TaMoN in P4/nmm; DFT-LDA; average DOS within approximately ±0.2 eV of the Fermi level 0.260 states/eV per atom